formula	case	theory	remark	result
bare alpha-Al2O3 (0001)	B atom (in BCl2; bonded to 2 Cl, and to 2 O of the surface) of reacted BCl3 (split into BCl2 (on Al and O) and Cl (on Al)), adsorption density 0.73 nm⁻²	PBEsol ΔSCF on r²SCAN+rVV10 geometries	its lab check passed, but had no case like this; other products may be lower	EB(B 1s) (adsorbate-free surface E_vac = 0, calibrated to one experimental line) 198.64 eV
Mo(110), with half a layer of O in threefold hollows (2×1)	B atom (in BH3; bonded to 3 H, and to O and Mo of the surface) of reacted B2H6 (split into B2H5 (on Mo and O) and H (on Mo)), coverage 0.89 per nm²	PBEsol ΔSCF on r²SCAN+rVV10 geometries	its lab check passed, but had no case like this; other products may be lower	boron 1s electron binding energy below the Fermi level after calibration against a single experimental peak 190.05 eV
hydroxylated α-cristobalite SiO2(101) (single silanols, 4.9 OH/nm²)	B atom (bonded to 3 F, and to O of the surface) of intact adsorbed BF3, adsorption density 0.61 nm⁻²	PBEsol ΔSCF on r²SCAN+rVV10 geometries	its lab check passed, but had no case like this	EB(B 1s) (adsorbate-free surface E_vac = 0, calibrated to one experimental line) 200.53 eV
β-Si3N4(0001) with 6.0 NH2 and 6.0 NH per nm²	B atom (bonded to 3 H, and to N of the surface) of intact adsorbed BH3, coverage 0.67 per nm²	PBEsol ΔSCF on r²SCAN+rVV10 geometries	its lab check passed, but had no case like this	EB(B 1s) (adsorbate-free surface E_vac = 0, calibrated to one experimental line) 192.20 eV
0.25 ML O(fcc)/Ir(111)-(2×2)	B atom (bonded to 3 F, and to O of the surface) of intact adsorbed BF3, adsorption density 0.98 nm⁻²	RPBE ΔSCF on r²SCAN+rVV10 geometries	its lab check passed, but had no case like this; a bond of the surface opens	boron 1s electron binding energy below the Fermi level after calibration against a single experimental peak 192.59 eV
bare Pnma-NiSi(010) (shortest cell edge along b)	B atom (in B2H5; bonded to 3 H and B, and to Si and Ni of the surface) of reacted B2H6 (split into B2H5 (on Ni and Si) and H (on Si)), adsorption density 0.89 nm⁻²	r²SCAN ΔSCF on r²SCAN+rVV10 geometries	its lab check passed, but had no case like this; the thin slab distorts; the surface is metastable, as it has a lower form; other products may be lower	boron 1s electron binding energy below the Fermi level after calibration against a single experimental peak 189.80 eV